DFT-r2SCAN predicts that the neutral point defect V_Zn (site 2 of 3) in tetragonal Zn4PdPt3Ba2 (space group No. 115) (30-atom host supercell) has an avg. 1NN radial relaxation around the defect (+ outward, − inward) of 0.131 Å and a largest displacement magnitude among host-lattice atoms of 0.131 Å.

DFT-r2SCAN predicts that the neutral point defect Vac_V in cubic ordered Hf0.5Zr0.5V2 (space group No. 216) (24-atom host supercell) has an avg. 1NN radial relaxation around the defect (+ outward, − inward) of -0.150 Å and a largest displacement magnitude among host-lattice atoms of 0.184 Å.

rVV10 gives the neutral point defect V_S (next to 3 Zr) in rhombohedral NbZr3S8 (space group No. 166) (24-atom host supercell) an avg. 1NN radial relaxation around the defect (+ outward, − inward) of 0.032 Å and a largest displacement magnitude among host-lattice atoms of 0.052 Å.

DFT-r2SCAN gives the neutral point defect V_Nb (8-fold site) in tetragonal ZnWNb6 (space group No. 139) (32-atom host supercell) an avg. 1NN radial relaxation around the defect (+ outward, − inward) of -0.052 Å and a largest displacement magnitude among host-lattice atoms of 0.072 Å.

DFT-r2SCAN predicts that a neutral Ga-on-Cr antisite in CrGaAl2 (space group I4/mmm) (32-atom cell) has an avg. 1NN radial relaxation around the defect (+ outward, − inward) of 0.055 Å and a largest displacement magnitude among host-lattice atoms of 0.076 Å.

DFT-r2SCAN predicts that the neutral point defect V_Al (next to 1 As and 3 P) in monoclinic Al2In2P3As (space group No. 8) (32-atom host supercell) has an avg. 1NN radial relaxation around the defect (+ outward, − inward) of -0.574 Å and a largest displacement magnitude among host-lattice atoms of 2.166 Å.

DFT-r2SCAN predicts that the neutral point defect V_Ta (next to 8 Ta) in tetragonal WTa3 (space group No. 123) (32-atom host supercell) has an avg. 1NN radial relaxation around the defect (+ outward, − inward) of -0.106 Å and a largest displacement magnitude among host-lattice atoms of 0.106 Å.

DFT-r2SCAN predicts that the neutral point defect Sn_Ag in rhombohedral SnAg3Se3 (space group No. 148) (28-atom host supercell) has an avg. 1NN radial relaxation around the defect (+ outward, − inward) of 0.035 Å and a largest displacement magnitude among host-lattice atoms of 0.459 Å.

DFT-r2SCAN gives the neutral point defect V_La in rhombohedral CoLa2CaO6 (space group No. 148) (30-atom host supercell) an avg. 1NN radial relaxation around the defect (+ outward, − inward) of 0.189 Å and a largest displacement magnitude among host-lattice atoms of 0.256 Å.

DFT-r2SCAN predicts that a neutral Ti vacancy (site 2 of 2) in Hf3Ti4TaN8 (space group R-3m) (32-atom cell) has an avg. 1NN radial relaxation around the defect (+ outward, − inward) of 0.083 Å and a largest displacement magnitude among host-lattice atoms of 0.102 Å.

DFT-r2SCAN gives the neutral point defect V_Li in tetragonal MgLiFrTe2 (space group No. 119) (25-atom host supercell) an avg. 1NN radial relaxation around the defect (+ outward, − inward) of 0.055 Å and a largest displacement magnitude among host-lattice atoms of 0.075 Å.

DFT-r2SCAN predicts that the neutral point defect V_Ni (site 2 of 3) in tetragonal Al5CuNi3Co (space group No. 99) (40-atom host supercell) has an avg. 1NN radial relaxation around the defect (+ outward, − inward) of -0.062 Å and a largest displacement magnitude among host-lattice atoms of 0.068 Å.

DFT-r2SCAN gives the neutral point defect V_Ga (site 1 of 6) in orthorhombic Ga6P3As2Sb (space group No. 25) (24-atom host supercell) an avg. 1NN radial relaxation around the defect (+ outward, − inward) of -0.121 Å and a largest displacement magnitude among host-lattice atoms of 0.132 Å.

DFT-r2SCAN gives the neutral point defect V_Cu in triclinic Cu2PdPt8 (space group No. 2) (33-atom host supercell) an avg. 1NN radial relaxation around the defect (+ outward, − inward) of -0.028 Å and a largest displacement magnitude among host-lattice atoms of 0.043 Å.

DFT-r2SCAN predicts that a neutral Na vacancy in NaBiTi2O6 (space group R3) (40-atom cell) has an avg. 1NN radial relaxation around the defect (+ outward, − inward) of 0.071 Å and a largest displacement magnitude among host-lattice atoms of 0.148 Å.

r2SCAN+rVV10 predicts that a neutral S vacancy (next to 2 Mo and 1 W) in WMoSTe3 (space group Pm) (24-atom cell) has an avg. 1NN radial relaxation around the defect (+ outward, − inward) of -0.007 Å and a largest displacement magnitude among host-lattice atoms of 0.083 Å.